First-principles data

HSE06 predicts that SrZn₂AlGe in I4mm, no. 107 has a calculated VBM–CBM gap of 0.00 eV.

PBEsol gives KBa₂BiO₅ in Immm, no. 71 (-3% equibiaxial strain in (010)) a V/N of 17.9 Å3/atom.

PBEsol gives Ti2TaB6 in P6/mmm a lowest zone-center optical phonon frequency (negative if imaginary) of 246.0 cm⁻¹, a phonon-induced electrical resistivity parallel to the basal plane at room temperature of 4.879 μΩ·cm, a c-axis electron-phonon resistivity at room temperature of 4.818 μΩ·cm, an EPC constant λ of 0.236 and a 300 K electron mean free path of 20.83 nm.

PBEsol+DMFT gives K₂CoF₂Br₂ in C2/m, no. 12 (+2% equibiaxial strain in (001)) a largest lasting magnetic moment of any d shell in the paramagnetic regime of 2.954 μB and a maximum instantaneous local moment of a d shell of 2.967 μB.

PET-OMat-S (machine-learned potential) gives CaScAg2Pb2 in P-3m1 (on the lattice of CaScCu2Pb2) (remark: without LO-TO splitting) a highest Γ-point phonon frequency of 217 cm⁻¹.

HSE06 predicts that Cu2CdSiS2Se2 in Fmm2 (at 0.5 GPa) has a lowest zone-center optical phonon frequency (negative if imaginary) of 54.01 cm⁻¹.

PBEsol gives PdNiSi₄ in R-3m, no. 166 an incompressibility of 149 GPa.

r²SCAN predicts that LuSbS₄ in C2/c, no. 15 has an E_form of -0.95 eV atom⁻¹.